First-principles data

crystal; space group; case; functional; result
Sn2Cd3STe4; No. 12; -; SevenNet-l3i5 (machine-learned potential); average volume per atom 29.1 A^3/atom
Co3RhAl4; Im-3m; -; MACE-MPA-0 (machine-learned potential); compression modulus 194 GPa
TlVS2O8; No. 12; -; DFT (PBEsol); ΔH_f -1.63 eV/atom
tetragonal U3Si; -; under biaxial strain of +2.4% in the (100) plane, other dimensions fixed; r2SCAN meta-GGA; "DOS within ~0.2 eV of E_F 1.972 states/eV per atom; energy difference ΔE with respect to the unstrained lattice 23.36 meV atom⁻¹; average in-plane stress (tensile positive) 7.695 GPa"